First-principles data

Q: What does DFT-HSE06 give for tetragonal silicon disulfide (I-42d)?
A: The calculated band gap is 4.23 eV.

Q: What does r2SCAN+SOC give for HfNbGe2 (Imm2) (in the unit cell of HfMoGe2)?
A: The calculated band gap is 0.00 eV.

Task: estimate the DFT-HSE06 result for Ga2AlP2As (Imm2) (under biaxial strain of +1% in the (010) plane).
Answer: calculated band gap 2.17 eV

Q: What does DFT (LDA) give for BeHF (I2_12_12_1) (remark: doubtful: it relaxed to a cell whose proportions differ from the given one's by over 8%)?
A: The calculated band gap is 6.06 eV.

Q: What does DFT-PBEsol give for Sr2ScNbO6 (Fm-3m)?
A: The calculated band gap is 2.77 eV.

Q: What does HISS give for Sr6S5 (C2/m)?
A: The calculated band gap is 0.81 eV.

Task: estimate the DFT (LDA) result for SnGe5 (P3m1).
Answer: calculated band gap 0.00 eV

Task: estimate the BLYP result for Na2In3Br5 (C2/m).
Answer: calculated band gap 2.40 eV

Task: estimate the DFT-HSE06 result for Zn3Sn2S3Se2 (R3m) (under 2 GPa).
Answer: calculated band gap 0.00 eV

Q: What does DFT-PBEsol give for ZnMnP (P4/nmm) (remark: doubtful: it relaxed to a cell whose proportions differ from the given one's by over 8%)?
A: The calculated band gap is 0.00 eV.

Q: What does DFT-HSE06 give for CsBe4P3 (P4/mmm) (+2% axial strain along [100] at fixed cross-section)?
A: The calculated band gap is 1.43 eV.

Task: estimate the DFT-PBEsol result for Pb2Zn3S2Se3 (R3m) (in the unit cell of Hg2Zn3S2Se3).
Answer: calculated band gap 0.57 eV